Compound; Space group; System; Theory; Remark; ΔE_sub [eV]
ScPtGe; Pnma; Zn-on-Pt substitution, sublattice concentration 1/8; BEEF-vdW; doubtful: it includes the strain energy of another functional's geometry; 1.6
Cu₂CdSiS₂Se₂; C2; Zn-on-Cd substitution, sublattice concentration 1/4; DFT-PBEsol; -; -0.1
CaRuZn; C2/m; Zr substituting for Ca, 1 in 12; DFT (LDA); doubtful: it includes the strain energy of another functional's geometry; -0.1
GaAl₃N₂As₂; Pm; Si-on-Al substitution (site 1 of 3), sublattice concentration 1/12; WC; doubtful: it includes the strain energy of another functional's geometry; 1.7
Ga₃Al₅As₄Sb₄; R3m; Bi-on-Sb substitution (site 4 of 4), sublattice concentration 1/12; r²SCAN+rVV10; doubtful: it includes the strain energy of another functional's geometry; 0.7
CrMnFeGa; F4̄3m; Cd-on-Mn substitution, sublattice concentration 1/8; MACE-MPA-0 (machine-learned potential); -; 1.9
La₂Pd₃Si₃; Pmmn; Pt-on-Pd substitution (site 1 of 3), sublattice concentration 1/12; DFT-PBEsol; -; -0.3
As₂Se₃; C2/m; Pd-on-As substitution (6-fold site), sublattice concentration 1/12; PET-OMat-S (machine-learned potential); doubtful: it includes the strain energy of another functional's geometry; 0.1
Cs₃LaI₆; P4₂/m; Se-on-I substitution (5-fold site), sublattice concentration 1/24; SevenNet-l3i5+D3(BJ) (machine-learned potential); -; 1.5
Cs₃RbBr₄; I4/mmm; K-on-Rb substitution, sublattice concentration 1/5; MACE-MPA-0 (machine-learned potential); -; 0.1
Cu₃Nb₂O₈; P1̄; Be-on-Cu substitution (site 1 of 2), sublattice concentration 1/6; DFT-PBEsol; not the ground state; -3.4
Zr₅InPb₃; P6₃/mcm; Sn-on-In substitution, sublattice concentration 1/4; DFT (r2SCAN); -; -0.5
TiSn₃S₈; P3m1; Cl-on-S substitution (site 7 of 8), sublattice concentration 1/24; r²SCAN+rVV10; -; 0.0
Mo₃Pt₂Cu₃; P4̄m2; Ir-on-Pt substitution (next to 8 Cu and 4 Mo), sublattice concentration 1/8; hybrid DFT (HSE06); -; 0.5
Ba₂ZrTiO₆; P4mm; Ta-on-Zr substitution, sublattice concentration 1/4; PET-OMat-S+D3(BJ) (machine-learned potential); -; 1.3
MgSn3Zn4O8; Pm; N substituting for O (site 8 of 8), 1 in 16; rVV10; -; 4.3
Y₂MnNi₄P₃; P4̄m2; Re-on-Mn substitution, sublattice concentration 1/4; DFT (r2SCAN); -; 1.4
Ir₅Sn₇; I4mm; In-on-Sn substitution (site 1 of 3), sublattice concentration 1/21; SevenNet-0 (machine-learned potential); -; 0.2
TiIr₂RhAl₄; R3̄m; Ga-on-Al substitution (8-fold site), sublattice concentration 1/16; r²SCAN+D3(BJ); not the ground state; 0.6
GaAl₃N₃P; Cm; Sn-on-Ga substitution, sublattice concentration 1/4; DFT-PBEsol; doubtful; 0.9
Sc₂In₃AlN₆; P2/m; Pb-on-In substitution (site 1 of 2), sublattice concentration 1/6; hybrid DFT (HSE06); doubtful: it includes the strain energy of another functional's geometry; 2.7
Rb₄Au₂SbBi; Amm2; Mn-on-Au substitution, sublattice concentration 1/8; MACE-MPA-0 (machine-learned potential); -; 1.5
PbBiO₂F; P2₁/m; In-on-Pb substitution, sublattice concentration 1/6; hybrid DFT (HSE06); doubtful: it includes the strain energy of another functional's geometry; 0.5
chalcopyrite MgSiAs₂; I4̄2d; Co-on-Si substitution, sublattice concentration 1/10; r²SCAN+rVV10; doubtful: it includes the strain energy of another functional's geometry; 2.1